LiNbO3-type zinc metagermanate, H interstitial defect, defect formation energy minimized over growth conditions by r2SCAN with HSE06 band edges → midgap formation energy 0.17 eV
calcium magnesium nitride (CaMg2N2) (P-3m1, trigonal), native Ca interstitial by r2SCAN with HSE06 band edges (remark: further charges may be stable) → E(2+/+) - E_VBM 3.19 eV, E_CBM - E(2+/+) 0.06 eV, E(+/0) - E_VBM 3.24 eV, E_CBM - E(+/0) 0.02 eV
HoAl3 (Pm-3m), (111) surface, ending in HoAl3 over HoAl3 by r2SCAN meta-GGA → outward displacement of the outermost Ho atoms relative to the slab centre 0.01 angstrom, outward displacement of the outermost Al atoms relative to the slab centre 0.08 angstrom
InBa2SbSe5 (Cmc2_1, orthorhombic), Se vacancy, Wyckoff position 4a (0, 0.28, 0.03) by r2SCAN+rVV10 with HSE06 band edges (remark: further charges may be stable; By its imaginary polar vibration the perfect crystal would distort at 0 K, and these numbers are for the undistorted form) → E(2+/0) - E_VBM 0.95 eV, E_CBM - E(2+/0) 0.52 eV